Computed values

Cs2Rb2OI2 (I4/mmm) was studied in r2SCAN+rVV10, where its magnitude of e²qQ/h at the Rb site equals 51.4 MHz, its highest ν_NQR(Rb) equals 25.8 MHz, its Vzz(O) equals -1.34 ×10²¹ V/m², its asymmetry parameter of the electric field gradient at O equals 0.00, its magnitude of e²qQ/h at the O site equals 0.830 MHz and its highest ν_NQR(O) equals 0.249 MHz.

tetragonal ScMg2ZrAg2Au2 (P-4m2, tetragonal) was studied in r2SCAN meta-GGA, where its magnitude of e²qQ/h at the Zr site equals 3.67 MHz, its highest ν_NQR(Zr) equals 1.10 MHz, its Vzz(Ag) equals -1.72 ×10²¹ V/m² and its asymmetry parameter of the electric field gradient at Ag equals 0.70.

Within r2SCAN+rVV10, C12H36AlCl3O6S6 (R-3) is found to have a magnitude of e²qQ/h at the O site of 10.7 MHz, a highest ν_NQR(O) of 3.20 MHz, a Vzz(S) of -21.6 ×10²¹ V/m², an asymmetry parameter of the electric field gradient at S of 0.58, a magnitude of e²qQ/h at the S site of 36.2 MHz and a highest ν_NQR(S) of 19.1 MHz.

Within r2SCAN meta-GGA, monoclinic Zn4MnOS4 (Cm, monoclinic) is found to have a magnitude of e²qQ/h at the O site of 2.15 MHz and a highest ν_NQR(O) of 0.616 MHz.